DFT results

With r2SCAN+rVV10, we obtain for MoCl5 adsorbed on a full inhibitor layer of (dimethylamino)trimethylsilane (bound by SiMe3(NMe2) + H* → SiC3H9* + C2H7N; 3.1 per nm²), less one molecule per cell, on hydroxylated monoclinic HfO2(-111), with 2.3 terminal OH and 2.3 bridging OH per nm² (1.31 nm² cell) (remark: not checked against measurements; the reference layer relaxed to a lower form) an energy change on adsorption of the intact molecule (negative if bound) of -1.40 eV.

With transition-state theory on rev-vdW-DF2//r2SCAN+rVV10, we obtain for (1-ethyl-1,4-cyclohexadiene)(ethylbenzene)ruthenium adsorbed on Cu(111) (clean surface) (lateral cell area: 1.48 nm²) (remark: this method missed its lab check on desorption) an Arrhenius Ea for molecular desorption at 250 °C of 0.88 eV, a log10 of the molecular desorption rate constant in s⁻¹ at 150 °C of 7.2, a log10 of the molecular desorption rate constant in s⁻¹ at 250 °C of 9.3, a log10 of the molecular desorption rate constant in s⁻¹ at 350 °C of 10.6 and a log10 of the molecular desorption rate constant in s⁻¹ at 450 °C of 11.5.

With transition-state theory on optB88-vdW//r2SCAN+rVV10, we obtain for the reaction O-H* + Mo(cht)(CO)3 → O-Mo(CO)3(cht·H)* (Mo(cht)(CO)3 = tricarbonyl(cycloheptatriene)molybdenum) on amorphous WO3 with an OH density of 4.1 nm⁻², as a model of native W oxide (supercell area 1.46 nm², p_gas = 10 Pa) (remark: r2SCAN+rVV10 missed its lab check on sticking probabilities; a lower path may exist; one patch of a glass that a learned potential made; the product can fall back, so it assumes a further step that takes 1 s) a log10 of net reaction events per site per second at 150 °C, disregarding competing reactions of -1.1, a log10 of net reaction events per site per second at 250 °C, disregarding competing reactions of -3.7, a log10 of net reaction events per site per second at 350 °C, disregarding competing reactions of -5.6 and a log10 of net reaction events per site per second at 450 °C, disregarding competing reactions of -7.0.

With transition-state theory on r2SCAN+rVV10, we obtain for tricarbonyl(1,3-cyclohexadiene)ruthenium adsorbed on a full inhibitor layer of 3-hexyne (bound by hexyne → C6H9* + ½ H2; 2.8 per nm²), less one molecule per cell, on bare TiN(100) (1.78 nm² cell, gas at 10 Pa) (remark: not checked against measurements; with estimated vibrations) a common logarithm of the fraction of sites occupied by the intact molecule at equilibrium at 250 °C, disregarding reactions of -6.5.

Calculations on the reaction MoO2(acac)* + H2 → MoHO(OH)(acac)* on amorphous Ta2O5 carrying chemisorbed O-MoO2(acac)* (from MoO2(acac)2 + O-H*, Hacac eliminated), 4.7 OH per nm² (supercell area 1.27 nm², p_gas = 10 Pa) with transition-state theory on ωB97M-V//r2SCAN+rVV10 (remark: not checked against measurements; one patch of a glass that a learned potential made; the precursor's own reaction is doubtful; the reference surface relaxed to a lower form; the slab has a lower form; with estimated vibrations) yield a log10 of the rate constant from the adsorbed state in s⁻¹ at 250 °C of -5.9.

With RPBE//r2SCAN+rVV10, we obtain for the reaction MoO2Cl2 → MoOCl2* + O* on Mo(110)-(2×1)-O (0.5 ML, threefold hollow sites) (lateral cell area: 1.12 nm²) (remark: r2SCAN+rVV10 missed its lab check on barriers; a bond of the adsorbed molecule is much longer than in the gas; a higher saddle may lie on the way) a reaction barrier from the adsorbed state of 0.21 eV.

Calculations on the reaction Hf(NMe2)4 → C8H23HfN4* + H* (by C-H scission; Hf(NMe2)4 = tetrakis(dimethylamido)hafnium) at a full inhibitor layer of (dimethylamino)trimethylsilane (bound by SiMe3(NMe2) → SiC3H9* + C2H6N*; 1.3 per nm²) on pristine C54-TiSi2(001) (supercell area 1.57 nm², p_gas = 10 Pa) with transition-state theory on r2SCAN+rVV10 (remark: not checked against measurements; the slab has a lower form; with estimated vibrations) yield an activation energy for reaction out of the adsorbed state from the Arrhenius equation at 250 °C of 0.92 eV, a log10 of the rate constant from the adsorbed state in s⁻¹ at 250 °C of -0.8, a log10 of the back-reaction rate constant in s⁻¹ at 250 °C of 9.1 and a log10 γ (γ = reaction probability per collision) at 250 °C of -14.1.

Calculations on H2O adsorbed on a full inhibitor layer of 1-hexyne (bound by BuCCH → C6H9* + ½ H2; 6.3 per nm²) on Ru(0001) (clean surface) (supercell area 1.57 nm², p_gas = 10 Pa) with transition-state theory on optB88-vdW//r2SCAN+rVV10 (remark: r2SCAN+rVV10 missed its lab check on layers' densities and losses) yield a common logarithm of the fraction of sites occupied by the intact molecule at equilibrium at 250 °C, disregarding reactions of -7.8.

With transition-state theory on ωB97M-V//r2SCAN+rVV10, we obtain for the reaction Si(OH)(OtBu)3 → C12H27O4Si* + H* (by O-H scission; Si(OH)(OtBu)3 = tris(tert-butoxy)(hydroxy)silane) at a full inhibitor layer of (dimethylamino)trimethylsilane (bound by SiMe3(NMe2) + H* → SiC3H9* + C2H7N; 2.8 per nm²), less one molecule per cell, on amorphous SiO2 with 4.1 OH per nm² (1.45 nm² cell, gas at 10 Pa) (remark: not checked against measurements; one patch of a glass that a learned potential made; the slab has a lower form; with estimated vibrations) a log10 of the rate constant from the adsorbed state in s⁻¹ at 250 °C of -3.1.

Calculations on the reaction MoF6 → MoF5* + F* at a full inhibitor layer of (dimethylamino)trimethylsilane (bound by SiMe3(NMe2) → SiC5H14N* + ½ H2; 2.0 per nm²) on W(110) (clean surface) (lateral cell area: 1.48 nm²) with r2SCAN+rVV10 (remark: an unconfirmed saddle; the inhibitors move aside, over an unknown barrier) yield a qB(reacting W, TS) from Bader charge analysis of 0.48 e, a qB(reacting Mo, TS) from Bader charge analysis of 1.80 e and a qB(reacting F, TS) from Bader charge analysis of -0.73 e.

Calculations on the reaction Co(C5H5)* + H2 → CoH* + CpH on amorphous Si3N4 with 4.3 NH2 and 4.3 NH per nm², carrying the product of N-H* + CoCp2 → N-Co(C5H5)* + CpH (supercell area 1.16 nm², p_gas = 10 Pa) with transition-state theory on optB88-vdW//r2SCAN+rVV10 (remark: not checked against measurements; its edge-sharing tetrahedra may be unusually reactive; one patch of a glass that a learned potential made; the precursor's own reaction is doubtful; the reference surface relaxed to a lower form; the slab has a lower form) yield a log10 of the back-reaction rate constant in s⁻¹ at 250 °C of 12.8, a kB T² d ln k_des/dT for the gaseous product at 250 °C of 1.08 eV, a log10(k_des/s⁻¹) of the gaseous product at 250 °C of 6.9 and a log10 γ (γ = reaction probability per collision) at 250 °C of -12.9.

With ωB97M-V//r2SCAN+rVV10, we obtain for tetrakis(tert-butoxo)hafnium adsorbed on amorphous Si2N2O surface model with NH2, OH and NH groups at respective areal densities of 1.7, 3.4 and 3.4 nm⁻² (lateral cell area: 1.18 nm²) (remark: not checked against measurements; a lower, reacted state exists; crowded by its periodic images; one patch of a glass that a learned potential made; the slab has a lower form) an energy change on adsorption of the intact molecule (negative if bound) of -1.50 eV.

With transition-state theory on rev-vdW-DF2//r2SCAN+rVV10, we obtain for the reaction Co(CO)3(NO) → Co(CO)2(NO)* + CO* on Co(0001) (clean surface) (supercell area 0.84 nm², p_gas = 10 Pa) (remark: this method missed its lab check on sticking probabilities) a log10 of the rate constant from the adsorbed state in s⁻¹ at 250 °C of 12.0.

With transition-state theory on ωB97M-V//r2SCAN+rVV10, we obtain for the reaction O-[C3H9Si]* + AlMe2(OiPr) → O-AlMe(OiPr)* + [C3H9Si]Me (AlMe2(OiPr) = isopropoxodimethylaluminium) at a full inhibitor layer of (dimethylamino)trimethylsilane (bound by SiMe3(NMe2) + H* → SiC3H9* + C2H7N; 2.7 per nm²) on amorphous Al2O3 with 7.2 OH per 100 Å² of surface (supercell area 1.11 nm², p_gas = 10 Pa) (remark: not checked against measurements; one patch of a glass that a learned potential made; the slab has a lower form; with estimated vibrations) a log10 of net reaction events per site per second at 150 °C, disregarding competing reactions of -6.1, a log10 of net reaction events per site per second at 250 °C, disregarding competing reactions of -5.8 and a log10 of net reaction events per site per second at 350 °C, disregarding competing reactions of -5.6.

With transition-state theory on r2SCAN+rVV10, we obtain for tetrakis(dimethylamido)hafnium adsorbed on a full inhibitor layer of pyridine (bound by pyridine → C5H4N* + H*; 2.0 per nm²) on amorphous MoO3 slab with a surface OH density of 4.1 per nm², modeling the native oxide on molybdenum (lateral cell area: 1.46 nm²) (remark: not checked against measurements; one patch of a glass that a learned potential made; with estimated vibrations) an Arrhenius Ea for molecular desorption at 250 °C of 0.93 eV, a log10 of the prefactor of molecular desorption in s⁻¹ at 250 °C of 19.1, a log10 of the molecular desorption rate constant in s⁻¹ at 150 °C of 8.0, a log10 of the molecular desorption rate constant in s⁻¹ at 250 °C of 10.1 and a log10 of the molecular desorption rate constant in s⁻¹ at 350 °C of 11.6.

Calculations on the reaction MoO2(acac)2 → MoC10H14O5* + O* (MoO2(acac)2 = bis(acetylacetonato)dioxomolybdenum) on Si(100)-(2×1), with one H on each dimer atom (2.36 nm² cell, gas at 10 Pa) with transition-state theory on rev-vdW-DF2//r2SCAN+rVV10 (remark: this method missed its lab check on sticking probabilities; other bonds change too; the product can fall back, so it assumes a further step that takes 1 s) yield a log10 of net reaction events per site per second at 150 °C, disregarding competing reactions of -1.0, a log10 of net reaction events per site per second at 250 °C, disregarding competing reactions of -2.6, a log10 of net reaction events per site per second at 350 °C, disregarding competing reactions of -4.6 and a log10 of net reaction events per site per second at 450 °C, disregarding competing reactions of -6.1.

Calculations on the reaction C4H9S* → C4H9* + S* at a full inhibitor layer of butanethiol (bound by BuSH → C4H9S* + H*; 4.4 per nm²) on bare NiSi(010) slab cut from the Pnma cell with b as its shortest edge (lateral cell area: 1.13 nm²) with r2SCAN+rVV10 (remark: the slab has a lower form) yield a qB(reacting Ni, TS) from Bader charge analysis of -0.45 e, a qB(reacting C, TS) from Bader charge analysis of -0.06 e and a qB(reacting S, TS) from Bader charge analysis of -1.03 e.

With transition-state theory on optB88-vdW//r2SCAN+rVV10, we obtain for tricarbonyl(trimethylenemethane)ruthenium adsorbed on a full inhibitor layer of pyridine (bound by pyridine → C5H4N* + ½ H2; 4.2 per nm²) on Pt(111) (clean surface) (supercell area 1.67 nm², p_gas = 10 Pa) (remark: not checked against measurements; with estimated vibrations) a common logarithm of the fraction of sites occupied by the intact molecule at equilibrium at 250 °C, disregarding reactions of -8.4.

With r2SCAN+rVV10, we obtain for the reaction Ru(EtCp)2 → C14H17Ru* + H* (by C-H scission; Ru(EtCp)2 = bis(ethylcyclopentadienyl)ruthenium) at a full inhibitor layer of aniline (bound by aniline → C6H6N* + ½ H2; 4.3 per nm²), less one molecule per cell, on clean NiAl(110) surface (lateral cell area: 0.92 nm²) (remark: not checked against measurements; crowded by its periodic images) a reaction barrier from the adsorbed state of 2.01 eV.

Calculations on the reaction C4H9S* + H* → BuSH at a full inhibitor layer of butanethiol (bound by BuSH + OH* → C4H9S* + H2O; 5.8 per nm²) on hydroxylated hexagonal La2O3(0001) (10.0 OH/nm²) (lateral cell area: 1.20 nm²) with transition-state theory on optB88-vdW//r2SCAN+rVV10 (remark: r2SCAN+rVV10 missed its lab check on layers' densities and losses; the slab has a lower form; the surface has many forms, and lower ones may exist) yield an Arrhenius Ea of the forward reaction at 250 °C of 0.55 eV, a log10 of the forward rate coefficient in s⁻¹ at 250 °C of 7.6, a log10 of the back-reaction rate constant in s⁻¹ at 250 °C of 11.5, a kB T² d ln k_des/dT for the gaseous product at 250 °C of 0.87 eV and a log10(k_des/s⁻¹) of the gaseous product at 250 °C of 9.5.

Calculations on tetrakis(dimethylamido)hafnium adsorbed on Rh(111) (clean surface) (lateral cell area: 0.99 nm²) with rev-vdW-DF2//r2SCAN+rVV10 (remark: this method missed its lab check on desorption; crowded by its periodic images; its electronic state is in doubt; r2SCAN+rVV10's magnetism here may be an artefact) yield an energy change on adsorption of the intact molecule (negative if bound) of -3.28 eV.

With transition-state theory on optB88-vdW//r2SCAN+rVV10, we obtain for the reaction Ru(dmpd)* + H2 → RuH(dmpd)* + H* (with that H on an atom that held the fragment) on a-TiO2 (4.1 OH nm⁻²) bearing O-Ru(dmpd)* from O-H* + Ru(dmpd)2 → O-Ru(dmpd)* + Hdmpd (supercell area 1.46 nm², p_gas = 10 Pa) (remark: not checked against measurements; one patch of a glass that a learned potential made; the precursor's own reaction is doubtful; the product can fall back, so it assumes a further step that takes 1 s) a log10 of net reaction events per site per second at 150 °C, disregarding competing reactions of -6.0, a log10 of net reaction events per site per second at 250 °C, disregarding competing reactions of -6.9, a log10 of net reaction events per site per second at 350 °C, disregarding competing reactions of -7.5 and a log10 of net reaction events per site per second at 450 °C, disregarding competing reactions of -7.9.